Computed values

When a niobium substitutional on antimony (Nb_Sb) in tellurantimony (Sb2Te3) is calculated with r²SCAN+rVV10, the nearest-neighbour Nb–Te distance, charge state +2 is 2.83 angstrom, the Nb displacement from the ideal lattice site, charge state +2 is 0.18 angstrom, the nearest-neighbour Nb–Te distance, charge state +1 is 2.84 angstrom, the Nb displacement from the ideal lattice site, charge state +1 is 0.16 angstrom, the nearest-neighbour Nb–Te distance, charge state 0 is 2.85 angstrom and the Nb displacement from the ideal lattice site, charge state 0 is 0.13 angstrom. When Ni2AuSn4 (R-3m) (Fuchs–Sondheimer p = 0, no grain-boundary scattering, averaged over orientations) is calculated with RPBE + a Boltzmann size-effect model (remark: not checked against measurements; its bulk resistivity comes from a calculation that missed its lab check), the line resistivity at 295 K (5 nm CD, aspect ratio 1) is 45.3 μΩ cm, the line resistivity at 295 K (10 nm CD, aspect ratio 1) is 29.8 μΩ cm, the line resistivity at 295 K (20 nm CD, aspect ratio 1) is 21.9 μΩ cm and the line resistivity at 295 K (50 nm CD, aspect ratio 1) is 17.4 μΩ cm. We ran r2SCAN meta-GGA on a Ga atom (bonded to 5 O; 3.75 Å from the defect) at an O vacancy with one H 3.5 Å away (charge -1; as H on metal; the missing O was bonded to 3 In and 1 Zn; the metals nearest to the vacant site are In at 1.9 Å, In at 2.2 Å, In at 2.2 Å, In at 2.4 Å and Zn at 2.9 Å) in amorphous In-Ga-Zn oxide (In:Ga:Zn = 4:2:3) (remark: such values missed their lab check; a learned potential made the glass; it may ionize in a larger cell; metals trap two of the electrons, and in HSE06 such forms are almost never as stable as charge +1) and found that its C_Q (e²qQ/h) of ⁷¹Ga is 22.0 MHz and its EFG tensor asymmetry is 0.32. When acetylacetone (enol) adsorbed on bare α-Al2O3(1-102) (undissociated, 0.82 molecules/nm²) is calculated with ωB97M-V//r²SCAN+rVV10 (remark: at best metastable, as a reacted form is lower in r2SCAN+rVV10), the adsorption energy (negative if bound) is -2.25 eV. When the band of the torsion of OH bonded to Si (mixed with the bend of OH bonded to Si; one mode per cell) at the reacting site after the step O-HfI3* + NH3 → O-HfI2(NH2)* + HI (earlier: HfI4 binds at O-H and loses I as HI) on α-cristobalite SiO2(101) with 4.9 single silanols per nm² (1.6 nm² cell) is calculated with DFT (PBEsol) (remark: not checked against measurements; another conformer than in r2SCAN+rVV10; the product may have lower forms; rough, from few k-points), the absolute IR intensity A per cell (E ∥ surface, both directions summed) is 140 km/mol. We ran r2SCAN meta-GGA on C_Si at the coincidence-site-lattice interface between Si-terminated NiSi2(111) and O-terminated α-quartz SiO2(0001) (area per solute 0.88 nm², supercell with 7:4 surface cells, rotation angle 19.1°, in-plane strains in SiO2 of 2.4% and 2.4%) (remark: not checked against measurements; an idealized interface, with no sites tried inside the SiO2; the partner has distorted) and found that its segregation energy from its most stable form, off the lattice sites beside an empty Si site, in bulk NiSi2 (negative if bound) (most stable site) is -2.24 eV. When an In atom (bonded to 6 O at 2.05 to 2.65 Å) in a-InGaO (In:Ga = 1:5) (melt-quench model no. 5, without defects) is calculated with HSE06 on r²SCAN geometries (remark: such values missed their lab check, which had only other elements; a learned potential made the glass), the C_Q (e²qQ/h) of ¹¹⁵In is 413 MHz. We ran ωB97X-D3(BJ) on the TS of the gas-phase oxygen-atom transfer Co(CH2CHCH2)(CO)2 + N2O → CoO(CH2CHCH2)(CO)2 + N2 (S = 1 pathway) and found that its imaginary-mode wavenumber (magnitude) is 681 cm⁻¹, its Hirshfeld fragment charge (first reactant) is 0.42 e and its spin density summed over the first reactant's atoms is 0.99. We ran r²SCAN on r²SCAN+rVV10 geometries on a surface N atom (bonded to 3 Ti, and to Ti of the adsorbate; 0.2 Å above the adsorbate-free surface's top heavy atom) beside the adsorbed product of the step N-Ti(C5H5)(NMe2)2* + NH3 → N-Ti(C5H5)(NH2)(NMe2)* + HNMe2 (earlier: TiCp(NMe2)3 binds at N-H and loses NMe2 as HNMe2) on NH/TiN(111) (1 ML, bulk-continuation N sites) (adsorbed at a surface density of 1.08 × 10¹⁴ per cm²) (remark: an idealized termination; the product may have lower forms) and found that its Bader atomic charge q(N) in the electronic ground state is -1.57 e and its q_Bader(N) with the core hole (hole charge included) is -1.36 e. When a shorted capacitor of wurtzite Ga0.67Sc0.33N (0001) between W-ended WN(0001) electrodes (8 cation planes thick, ordered alloy with zigzag chains of the rarer cation, NiAs-type WN strained to fit the film, single domain) is calculated with r²SCAN+rVV10 (remark: not checked against measurements), the mean cation–anion relative polar displacement along the plane normal in the bulk is 0.58 angstrom. We ran HSE06 hybrid DFT on a pair made of a lithium substitutional on gallium and a zirconium substitutional on gallium (Li_Ga–Zr_Ga) in beta-Ga2O3 (charge +1, spin 1, on the Ga site with 4 O at a mean 1.84 Å and the Ga site with 6 O at a mean 2.00 Å, about C1 symmetry, nucleus: O with 2 Ga at 1.89 to 2.01 Å and 1 Li at 1.92 Å, 2.99 Å from the atom with the most spin) and found that its principal component of A(¹⁷O) with the smallest absolute value is 33.9 MHz, its intermediate-magnitude principal value of the ¹⁷O hyperfine tensor is 34.7 MHz, its principal component of A(¹⁷O) with the largest absolute value is -157 MHz and its core contribution to the ¹⁷O Fermi contact term is 54.5 MHz. When a shorted metal-ferroelectric-metal structure of Pca2_1 Hf0.5Zr0.5O2(001) with W(110) as top and bottom electrodes (N = 8 cation planes, ordered solid solution, bcc W coherently strained to the film, abrupt single-domain slab, P measured from cubic Fm-3m fluorite, one monolayer of Mo in place of the top electrode's first plane) is calculated with LDA on r²SCAN+rVV10 geometries (remark: not checked against measurements; such voltages were far off in lab checks, mostly with the wrong sign), the built-in potential difference at zero D field (electron SBH, top minus bottom) is -0.13 V. We ran r2SCAN meta-GGA on a pair made of a nitrogen substitutional on oxygen and a sulfur substitutional on oxygen (N_O–S_O) in ZnO (charge -1, C1 symmetry, local vibrational mode: the 4th highest of 4, mostly of atoms other than the defect's N, in a phonon gap) (remark: its lab check passed, but had no case like this) and found that its harmonic frequency ω is 283 cm⁻¹. We ran r²SCAN on HSE06 geometries on a magnesium substitutional on silicon (Mg_Si) in 3C-SiC (3C polytype, charge -1, spin 1/2, about C3v symmetry, nucleus: C with 3 Si at 1.86 Å and 1 Mg at 2.20 Å, with the most spin) (remark: in a test radical the isotropic part was over 25% off the all-electron value) and found that its ¹³C isotropic hyperfine parameter a_iso is 85.2 MHz and its b(¹³C) (where A∥ = a + 2b) is 51.4 MHz. When CH3CHCH on Ir(100) is calculated with optB88-vdW//rev-vdW-DF2 (remark: the same calculation in rev-vdW-DF2 missed its lab check; some starts fell apart, so it may be short-lived), the ΔE_form (ref. CH4(g) and H2(g)) is 1.58 eV. When perovskite SrZrO3 with 6 Sn for Zr in 8 formula units (one quasi-random cell, stress-free, space group P21/m, pseudocubic axes a ≤ b ≤ c, single domain at 0 K and fixed strain) is calculated with r²SCAN+rVV10 with PBEsol's Born charges and ε∞ (remark: this method missed its lab check), the mean static relative permittivity is 18.7, the static dielectric constant along a is 18.4, the static εr along b is 18.0 and the static dielectric tensor component εcc is 19.7. When an O atom (bonded to 4 Zn; 3.97 Å from the defect) at interstitial H (charge +1; as a hydroxyl; nearest metals Zn at 2.3 Å, Zn at 2.4 Å, Zn at 2.5 Å, Zn at 2.5 Å and Zn at 2.8 Å) in a-InZnO (In:Zn = 1:5) is calculated with LAK on r²SCAN geometries (remark: such values missed their lab check; a learned potential made the glass), the ¹⁷O quadrupolar coupling constant C_Q is -2.99 MHz. When InGaZnO4 (R3m) with Sb on 25% of the Zn sites (3.1×10²¹ cm⁻³) (crystal with Ga and Zn in separate layers, periodic array of neutral dopants, at the undoped r2SCAN lattice, site symmetry 1, no spin-orbit coupling) is calculated with TASK on r²SCAN geometries (remark: not checked against measurements; the host is distorted throughout the cell; another form is close in energy, and other methods may prefer it; its carriers are neither clearly free nor bound; the valence band edge is ill-defined), the shift of the lowest VBM sublevel (doped − undoped) is -0.479 eV, the spectral weight of the lowest sublevel of the split valence band edge is 12 %, the valence band edge shift due to doping (second split component from the bottom) is -0.089 eV, the Bloch spectral weight of the second level of the split VBM in order of increasing energy is 13 %, the change on doping of the energy of the third-lowest level split off the valence band edge is 0.530 eV and the weight of the third-lowest level split from the VBM is 9 %. When Al-doped tetragonal (P42/nmc) ZrO2 with Al on 12.5% of cation sites and compensating vacancies on 3.12% of O sites (0% biaxial strain relative to the polar phase's (111) plane, lowest-energy orientation for this phase, one Zr28Al4O62 SQS cell) is calculated with DFT-LDA (remark: not checked against measurements; the tetragonal cell is distorted, and is tetragonal only on average), the shortest edge length of the pseudo-cubic unit cell is 5.000 angstrom, the intermediate pseudo-cubic cell parameter is 5.037 angstrom and the largest of the three pseudocubic cell lengths is 5.120 angstrom. When Rh on Si's site in beta-Si3N4 (P63/m) (charge 0, spin 1/2, about Cs symmetry, nucleus: Si with 4 N at 1.71 to 1.75 Å, 2.96 Å from the atom with the most spin, mean of 2 alike) is calculated with HSE06 hybrid DFT, the Voronoi spin population of the atom is 0.003 electrons, the net s-electron spin within the atom's projector augmented-wave sphere is 0.001 electrons, the spin-up minus spin-down p occupation in the atom's PAW sphere is 0.001 electrons and the Nd↑ − Nd↓ in the atom's PAW sphere is 0.001 electrons. We ran r²SCAN-D4//ωB97X-D3(BJ) on the gas-phase dissociative electron attachment e⁻ + Hf(CF3)(NMe2)3 → Hf(NMe2)3 + CF3⁻ (remark: not checked against measurements) and found that its thermochemical threshold Eth(0 K) is 2.03 eV. When the band of the Mo-O stretch of O bonded to Hf and Mo (one mode per cell) at the reacting site after the step O-MoO2Cl* + H2O → O-MoO2(OH)* + HCl (earlier: MoO2Cl2 binds at O-H and loses Cl as HCl) on hydroxylated m-HfO2(-111) with 2.3 terminal and 2.3 bridging OH groups per nm² (1.3 nm² per periodic cell) is calculated with r²SCAN+rVV10 (remark: the product may have lower forms), the average length of the stretching bonds is 1.782 angstrom and the longitudinal Cartesian force constant between the bonded atoms is 30.4 eV/Å². When a pair made of a nitrogen antisite on the boron site and hydrogen in an interstitial position (N_B–H_i) in hexagonal BN (at the measured lattice, charge 0, spin 1/2, about Cs symmetry, nucleus: N with 2 N at 1.40 Å, part of the defect and with the most spin) is calculated with PBEsol on HSE06 geometries, the isotropic hyperfine parameter A_iso of ¹⁴N is 24.3 MHz, the dipolar hyperfine coupling T of ¹⁴N (A∥ = A_iso + 2T) is 34.7 MHz, the e²Qq/h (¹⁴N) is 4.47 MHz and the Voronoi spin population of the atom is 0.580 electrons. We ran optB88-vdW//rev-vdW-DF2 on MoF5(ads) → MoF4(ads) + F(ads) on Mo3Si(110) (Si termination, Si precoverage 17.7 nm⁻²) (slab cell with a surface area of 1.35 nm²) (remark: the same calculation in rev-vdW-DF2 missed its lab check on clean surfaces' barriers; the surface itself rearranges; the barrier may be too high, as the path starts above the reactants' lowest state; the search may have missed a lower arrangement of the layer; the barrier may be too low, as DFT didn't follow the whole path) and found that its barrier height from the adsorbed reactant to the transition state is 0.36 eV and its reverse activation energy relative to the separately adsorbed products is 0.88 eV. We ran r²SCAN ΔSCF on r²SCAN+rVV10 geometries on an F atom (bonded to C, and to Zr of the surface; one of 2 alike) of intact adsorbed octafluorocyclobutane on ZrO2(-111) (monoclinic, clean surface) (adsorbed at a surface density of 0.75 × 10¹⁴ per cm²) (remark: its lab check passed, but had no case like this) and found that its F 1s binding energy (referenced to the vacuum level of the adsorbate-free surface, calibrated to one measured line) is 694.14 eV. We ran RPBE on r²SCAN+rVV10 geometries on single Cd atom on free-standing ML 1H-WS2 with a pair of nearest-neighbour vacant S columns (remark: not checked against measurements) and found that its trans-sheet penetration energy barrier measured from the as-landed position is 3.48 eV. We ran r²SCAN+rVV10 on the reaction Nb-O + HBr → Nb-Br + H-O of one molecule with one Nb-O bond in a-Nb2O5 (attack at the Nb of one NbO7 unit, 1.94 Å bond taken as typical, leaving O shared by 2 Nb with a bridging angle of 166°) (remark: this method missed its lab check on reaction energies; a learned potential made the glass; other bonds change too; the search is unsure in glasses with a metal; the attacked bond doesn't fully break) and found that its reaction energy relative to the gas-phase molecule and the pristine glass (negative = exothermic) is 0.12 eV. When a shorted capacitor of polar (Pca21) Hf0.5Zr0.5O2 (001) on Ti-ended TiN(111) and under W(110) (8 cation planes thick, ordered alloy, rock-salt TiN and bcc W strained to fit the film, abrupt single-domain model, polarization counted from cubic fluorite, at the top electrode) is calculated with PBEsol on r²SCAN+rVV10 geometries (remark: the same calculation in r2SCAN+rVV10 missed its lab check; includes any change in the interface's bonding), the Φn(P away from electrode) − Φn(P toward electrode) is -0.58 eV. We ran r²SCAN on PBEsol geometries on randomly placed I atoms on Ru sites in Ru (P63/mmc) (6.2 per 100 lattice sites) and found that its approx. Ru share of PDOS(EF) is 98 % and its approx. I share of PDOS(EF) is 2 %. When GaEt3 adsorbed on bare hexagonal La2O3(0001) (coverage 0.83 per nm², intact) is calculated with RPBE-D3//r²SCAN+rVV10 (remark: not checked against measurements), the adsorption energy (negative if bound) is -1.32 eV. We ran harmonic transition-state theory on rev-vdW-DF2 on the reaction HCl* → Cl* + H* on Ni-terminated δ-Ni2Si(100) (axes b < a < c) precovered with 5.7 Cl per nm² (slab cell with a surface area of 1.05 nm²) (remark: this method missed its lab check on clean surfaces' barriers; any barrier to entering the layer is left out) and found that its log10 of the unblocked reaction probability per gas-surface encounter at 300 °C (no blocking by the layer) is 0.0. When a C atom (in C4H10AlO; bonded to 3 H and C; one of 2 alike) of the adsorbed product of the step Ge-H* + AlMe2(OiPr) → Ge-AlMe(OiPr)* + CH4 on Ge(100)-(2×1) with the dangling bond of every dimer atom saturated by one H (adsorbed at a surface density of 0.78 × 10¹⁴ per cm²) is calculated with r²SCAN+rVV10 (remark: the product may have lower forms), the d_C-H is 1.09 angstrom, the internuclear distance of the carbon-carbon bond is 1.52 angstrom and the vertical position with respect to the top non-H surface atom prior to adsorption is 4.2 angstrom.